otherwise H-terminated Si(001)-(2×1), reaction Si3H8(g) → SiH(SiH3)2* + H* (dissociative adsorption) at the two atoms of one dimer (bare Si and bare Si), in-plane supercell area 2.36 nm² | HSE06-D3(BJ)//r²SCAN+rVV10 with a ωB97M-V cluster correction (remark: r2SCAN+rVV10 missed its lab check on barriers) | activation barrier (from the adsorbed state): 0.41 eV | transition-state energy (relative to the separated reactants): -0.36 eV | reverse barrier: 2.46 eV | overall barrier (largest rise from any state to a later one): 0.41 eV
α-quartz SiO2(0001) with 9.7 geminal silanols per nm², etch step (*O)2Si(OH)2 + H3PO4(g) → (*O)Si(OH)2(OPO(OH)2) + *OH (H3PO4 breaking the Si-O back bond), 1.44 nm² cell | HSE06-D3(BJ)//r²SCAN+rVV10 (remark: r2SCAN+rVV10 missed its lab check on barriers) | activation barrier (from the adsorbed state): 1.95 eV | transition-state energy (relative to the separated reactants): 0.92 eV | reverse barrier: 0.85 eV
a-Si3N4 (F: 4.3 nm⁻², NH: 4.3 nm⁻²), reaction RuO4 → RuO3* + O* (with further changes of bonds, opening one of the surface's Si-N bonds), in-plane cell area 1.16 nm² | optB88-vdW//r²SCAN+rVV10 (remark: r2SCAN+rVV10 missed its lab check on barriers; a higher saddle may lie on the way; an unconfirmed saddle; its edge-sharing tetrahedra may be unusually reactive; one patch of a glass that a learned potential made; the slab has a lower form) | activation barrier (from the adsorbed state): 0.99 eV | transition-state energy (relative to the separated reactants): 0.37 eV
Ge(001) 2×1 surface without co-adsorbates, reaction I* + H* → HI(g) (recombinative desorption) at facing atoms of two dimer rows (Ge-I and Ge-H), in-plane supercell area 2.56 nm² | r²SCAN+rVV10 (remark: this method missed its lab check on barriers; no saddle was found) | activation barrier: 1.97 eV
otherwise H-covered Si0.5Ge0.5(001)-2×1, strained to the lattice of Si (−2.0%), reaction Ge2H6(g) → GeH3* + GeH3* (dissociative adsorption; GeH3 goes to the Si atom and GeH3 to the Ge atom) at the two atoms of one dimer (bare Si and bare Ge), 2.36 nm² cell | HSE06-D3(BJ)//r²SCAN+rVV10 with a ωB97M-V cluster correction (remark: r2SCAN+rVV10 missed its lab check on barriers; a lower path may exist; one random arrangement of the alloy) | activation barrier (from the adsorbed state): 1.05 eV | transition-state energy (relative to the separated reactants): 0.31 eV | overall barrier (largest rise from any state to a later one): 1.05 eV
TiN (100), bare, reaction Mo(cht)(CO)3 → C10H7MoO3* + H* (by C-H scission, with the H going to the surface's N; Mo(cht)(CO)3 = tricarbonyl(cycloheptatriene)molybdenum), in-plane cell area 1.16 nm² | RPBE//r²SCAN+rVV10 (remark: r2SCAN+rVV10 missed its lab check on barriers; the adsorbed molecule has a nearly broken bond) | activation barrier (from the adsorbed state): 1.63 eV
bare tungsten(110), reaction IMe → C5H7N2* + H* (by C-H scission; IMe = 1,3-dimethylimidazol-2-ylidene), in-plane cell area 1.13 nm² | optB88-vdW//r²SCAN+rVV10 (remark: r2SCAN+rVV10 missed its lab check on barriers) | activation barrier (from the adsorbed state): 1.10 eV | transition-state energy (relative to the separated reactants): -2.34 eV